First-principles data

## MnCsGe2Br8 (P-1, No. 2)
HSE06 results
largest unsigned sphere-projected magnetic moment among manganese sites: 3.97 μB